First-principles data

Within PBEsol, Na2HPS4 (Cm) is found to have a S-wave velocity of the polycrystalline material of 1.651 km/s and a Θ_D (elastic) of 195.9 K.

Within r²SCAN, ScNiC2 (Amm2) is found to have a S-wave velocity of the polycrystalline material of 4.573 km/s and a Θ_D (elastic) of 688.2 K.

Within PBEsol, MgSb4O8 (P-1) is found to have a S-wave velocity of the polycrystalline material of 2.512 km/s and a Θ_D (elastic) of 344.6 K.

Within PET-OMat-S (machine-learned potential), Ba2Ga4TeSe7 (Pm) is found to have a S-wave velocity of the polycrystalline material of 1.666 km/s and a Θ_D (elastic) of 175.2 K.